Calculated properties

Task: estimate the rev-vdW-DF2 result for a 6-atom Ta cluster on monolayer 1T-HfS2 (lowest form found, unreacted with the surface) (remark: the same calculation in r2SCAN+rVV10 missed its lab check; rests on an intact structure that is metastable against reacting with the surface).
Answer: Eb/n relative to isolated adatoms (positive = attractive) 0.72 eV, energy required to detach a single atom from the cluster onto the bare surface as an isolated adatom 1.36 eV, energy per metal atom referenced to the bulk phase of the metal 2.06 eV, cohesive energy per atom of the adsorbed cluster, including its bonding to the surface, vs. free atoms (positive = bound) 6.19 eV and energy cost of dividing into two surface-bound clusters with 4 and 2 atoms 3.65 eV

Task: estimate the ωB97M-V//r²SCAN+rVV10 result for Al(CH3)3 adsorbed on the bare GaP(110) surface (not dissociated, surface concentration 0.80E14 cm-2) (remark: the same calculation in r2SCAN+rVV10 missed its lab check).
Answer: adsorption energy with respect to half a free trimethylaluminum dimer -0.89 eV

Task: estimate the PBE0-D3(BJ) on r²SCAN+rVV10 geometries result for the reaction Y-O + H2O → Y-OH + H-O of one molecule with one Y-O bond in Y2Si2O7 in non-crystalline form (at one representative 2.19 Å Y–O bond, attacked Y coordinated by 7 O, leaving O by 1 Si and 2 Y at 108° and 141° to that bond) (remark: a learned potential made the glass).
Answer: theoretical HOMO–LUMO gap at Γ of the initial molecule-free cell 6.71 eV and theoretical Eg(Γ) of the cell in the reactant complex 6.76 eV

Q: What does ωB97M-V//ωB97X-D3(BJ) give for gaseous SnF4(thf) (name: tetrafluoro(tetrahydrofuran)tin)?
A: The E⁺(R_cation) − E⁺(R_neutral) for a cation made of weakly interacting fragments is -1.31 eV and the E⁻(R_anion) − E⁻(R_neutral) for an anion made of weakly interacting fragments is -1.47 eV.

Q: What does r²SCAN+rVV10 give for the reaction O-H* + Hf(MeCp)2Me(OMe) → O-Hf(MeCp)2(OMe)* + CH4 (Hf(MeCp)2Me(OMe) = methoxo(methyl)bis(methylcyclopentadienyl)hafnium) on Cu2O(100) with 5.6 bridging OH/nm² (model of native copper oxide) (slab cell with a surface area of 1.43 nm²) (remark: not checked against measurements)?
A: The final-state energy with products adsorbed, relative to reactants at infinite separation is -2.70 eV, the energy of the separated products relative to the separated reactants is -2.48 eV and the desorption energy of the gaseous by-product is 0.22 eV.

Q: What does HSE06 hybrid DFT give for wurtzite AlN with Zn on 8.33% of the cation sites and V on 4.17% of the cation sites (stress-free, one quasi-random Al42Zn4V2N48 cell) (remark: not checked against measurements)?
A: The cell parameter a is 3.121 angstrom and the c-axis lattice parameter is 4.995 angstrom.

Task: estimate the PBEsol ΔSCF on r²SCAN geometries result for a defect pair of a H interstitial and the O self-interstitial (H_i–O_i) in monoclinic Ga2O3 (charge +1, on the O site with 3 Ga at 1.84 to 1.94 Å, atom: O with 1 H at 1.02 Å, 3 Ga at 1.95 to 2.11 Å and 1 O at 2.39 Å, 1.0 Å from the defect) (remark: such values missed their lab check).
Answer: O 1s core-level shift relative to the same site in the perfect crystal 1.91 eV and O 1s BE shift referenced to the mean over O sites in the pristine host 1.69 eV

Q: What does dielectric-dependent range-separated hybrid r²SCAN give for Hf adatom on free-standing monolayer 2H-MoTe2 (remark: such values missed their lab check)?
A: The ε(2+/1+) − Ev is -0.08 eV, the Ec − ε(2+/1+) is 1.98 eV and the CTL (+2/+1) w.r.t. vacuum is -5.48 eV.

Task: estimate the r²SCAN-D4//ωB97X-D3(BJ) result for the gas-phase dissociative ionization e⁻ + IrCl3(OH) → IrCl2(OH)⁺ + Cl + 2 e⁻ (remark: not checked against measurements).
Answer: reaction threshold energy from thermochemistry at 0 K 11.61 eV

Q: What does rev-vdW-DF2//r²SCAN+rVV10 give for the ligand transfer Cl* + Al(CH3)3 → CH3* + AlCl(CH3)2, which hands CH3 to a top Zn atom (originally bonded to 4 Cl) on δ-ZnCl2(100) (1.82 nm² cell) (remark: not checked against measurements)?
A: The binding energy of the reactant on the surface before reaction (negative if bound) is -0.44 eV, the net reaction energy including product desorption, relative to the separated reactants is 0.32 eV, the reaction energy with products still adsorbed, relative to the separated reactants is -0.12 eV, the product desorption energy is 0.44 eV and the net reaction energy including product desorption, relative to the separated reactants, for the lowest-energy surface form found is 0.23 eV.

Q: What does HSEsol give for the O self-interstitial (O_i) in zincite (ZnO) (ground-state structure at each charge state q) (remark: not checked against measurements)?
A: The lowest eigenvalue of the elastic dipole tensor in charge state 0 (positive for lattice expansion) is 9.2 eV, the second-largest principal component of the elastic dipole tensor for charge state 0 (positive if the defect expands the lattice) is 9.4 eV and the highest principal component of the elastic dipole tensor, P_max (charge state 0, positive for expansion of the host) is 12.8 eV.

Task: estimate the r2SCAN meta-GGA result for a defect pair of a substitutional As impurity and a substitutional N impurity (AsC–NC) in cubic diamond (C) (ground-state structure at each charge state q).
Answer: V_rel (q = +1, EF = VBM) 12.6 Å³, relaxation volume for q = +1, EF at the CBM 13.5 Å³, biaxial strain coefficient of the defect formation energy ((001) plane, tensile positive), lowest value over all orientations, charge state +1, Fermi energy at the valence-band edge -680 meV/%, max. slope of formation energy vs. (001) biaxial tensile strain across orientational variants of the defect, q = +1, EF = VBM -545 meV/%, strain derivative of the defect formation energy for uniaxial stress along [110] (tensile strain positive), charge state +1, EF at the VBM, minimum over defect orientations -429 meV/% and max ∂E_form/∂ε for [110] uniaxial stress, tension positive, maximum taken over orientations, charge state q = +1, εF = VBM -242 meV/%

Task: estimate the r²SCAN+rVV10 result for the reaction Ta-O + H2 → Ta-H + H-O of one molecule with one Ta-O bond in Ta2O5 in non-crystalline form (for one representative 2.02 Å Ta–O bond, attacked Ta coordinated by 6 O, leaving O by 2 Ta, Ta–O–Ta angle 167°) (remark: barely checked against measurements; a learned potential made the glass; probably about 0.2 eV too low, to judge by coupled cluster on molecules; the search is unsure in glasses with a metal; reducing the cations instead may be far more favourable; the attacked bond doesn't fully break; a higher saddle may lie on the way).
Answer: energy of the activated complex relative to the free gas and the bare glass 2.33 eV and energy barrier relative to the most stable pre-reaction complex at the bond 2.38 eV

Task: estimate the r2SCAN meta-GGA result for V_O-mediated F_O diffusion in theta-Al2O3 [#12] (path: the lowest for long-range travel along one line, charge +3) (remark: the pair may not be bound; a rival form or path lies close; not checked against measurements).
Answer: migration volume (positive if pressure raises the barrier) 1.6 Å³, biaxial strain sensitivity of the activation energy for migration, (001) plane, tension positive -18 meV/% and strain sensitivity of the diffusion (migration) barrier, ∂Em/∂ε, uniaxial stress along [100], tension positive 106 meV/%

Q: What does r2SCAN meta-GGA give for Mn at the Sc position (MnSc) in L12 Al3Sc [#221] (remark: not checked against measurements)?
A: The one third of the trace of the isotropic elastic dipole tensor, Tr(P)/3 (positive if the defect expands the lattice) is -3.8 eV.

Q: What does transition-state theory on r²SCAN+rVV10 give for the reaction Mo(PhEt)2 → C16H19Mo* + H* (by C-H scission; Mo(PhEt)2 = bis(ethylbenzene)molybdenum) at a full inhibitor layer of butanal (bound by butanal → C4H7O* + ½ H2; 5.9 per nm²) on clean Mo(110) surface (A = 1.54 nm², P = 10 Pa) (remark: not checked against measurements; an unconfirmed saddle; assumes that the H is carried off; with estimated vibrations)?
A: The log10 of the site-normalised net rate (s⁻¹) at 150 °C, parallel reactions not considered is -26.9, the log10 of the site-normalised net rate (s⁻¹) at 250 °C, parallel reactions not considered is -22.2 and the log10 of the site-normalised net rate (s⁻¹) at 350 °C, parallel reactions not considered is -18.9.